{"formula": "BaNiAlF7", "sg": "C2/c", "xc": "PBE+U", "a-axis length [Å]": 9.367, "unit-cell parameter b [Å]": 9.347, "unit-cell edge length c [Å]": 7.373, "conventional unit cell angle β [°]": 122.5}